Simulation summary

At the HSE03 level, Al2InGaTe4 (I222) (remark: doubtful: it includes the strain energy of another functional's geometry) shows a mixing enthalpy with respect to I-42m In<sub>3</sub>GaTe<sub>4</sub> and I-42m Al<sub>3</sub>GaTe<sub>4</sub> of -47.32 meV atom⁻¹.